Simulation summary

## reaction CH3C(CH2)O* + O* → CH3C(CH)O* + OH* on the Ru(0001) surface
r2SCAN+rVV10//rev-vdW-DF2 results
remark: the same calculation in rev-vdW-DF2 missed its lab check
barrier height from the separately adsorbed reactants: 1.39 eV

## Mn on Zr's site in free-standing monolayer 1T-ZrS2
r2SCAN+rVV10 results
remark: a lower bound, as the guest's own compounds aren't counted; not checked against measurements
neutral defect formation energy under Zr-rich conditions, with μ_Mn referenced to α-Mn: 3.56 eV
neutral defect formation energy under S-rich conditions, with μ_Mn referenced to α-Mn: -1.63 eV

## zinc-blende InSb in F-43m, Sn on Sb's site
r2SCAN+rVV10 results
number of unpaired electrons in the 0 charge state: 1
number of unpaired electrons in the -1 charge state: 0.0
on-site magnetic moment of Sn in the 0 charge state, integrated over the PAW sphere: 0.06 Bohr magnetons

## neutral He atom interacting with a neutral Ir atom in vacuum, collision: head-on, energy: CM frame, electronic state: lowest found
scalar-relativistic ωB97M-V results
remark: not checked against measurements; lacks spin-orbit coupling, which matters here
distance of closest approach at 1 eV: 1.571 Å
distance of closest approach at 3 eV: 1.309 Å
distance of closest approach at 10 eV: 1.092 Å
distance of closest approach at 30 eV: 0.888 Å
distance of closest approach at 100 eV: 0.662 Å

## near-interface V_Si in the Si(001)/SiO2 system, interface model 3, site with 4 bonded Si neighbours, 3.3 Å into Si from interface 2
HSE results
remark: one site in one model; the defect moves or rebonds away from this site; a nearby site is lower; a lower state of another sort isn't counted; this method missed its lab check; includes rebonding
mass-weighted displacement ΔQ between charge states +1 and -2: 7.7 amu^½ Å

## dried amorphous SiO2, with strained, exposed Si and 1.4 free OH per nm², reaction Ge2H6 → Ge2H5* + H* (with the H going to the surface's O, opening one of the surface's Si-O bonds), 1.45 nm² cell
rev-vdW-DF2//r2SCAN+rVV10 results
remark: r2SCAN+rVV10 missed its lab check on barriers; one patch of a glass that a learned potential made; the slab has a lower form
barrier height measured from the adsorbed state: 1.24 eV
saddle-point energy relative to the isolated reactants: 0.77 eV

## amorphous HfO2 with 6.7 OH per nm², reaction O-H* + HfCl4 → O-HfCl3* + HCl at a full inhibitor layer of pyrrole (bound by pyrrole + OH* → C4H4N* + H2O; 3.3 per nm²), 1.19 nm² cell, gas at 10 Pa
transition-state theory on rev-vdW-DF2//r2SCAN+rVV10 results
remark: not checked against measurements; from a constrained structure, not a true saddle; one patch of a glass that a learned potential made; the true top may be higher; with estimated vibrations
log10 of the site-normalized net reaction rate in s⁻¹ at 150 °C, with competing channels neglected: -5.3
log10 of the site-normalized net reaction rate in s⁻¹ at 250 °C, with competing channels neglected: -4.5
log10 of the site-normalized net reaction rate in s⁻¹ at 350 °C, with competing channels neglected: -4.0

## GaAs in F-43m, No. 216, periodically ordered alloy containing 1 Y_Ga per 8 Ga lattice sites, neutral Ga7YAs8 supercell, space group F-43m, uniaxial tension along [111], all other stress components relaxed
GGA-PBEsol results
remark: not checked against measurements; earlier instabilities weren't tested
ideal tensile strength σ_ideal at the first Cauchy stress maximum: 8.31 GPa
engineering tensile strain at peak stress: 13.2 %
Δσ_ideal/σ_ideal(pure host): -35.3 %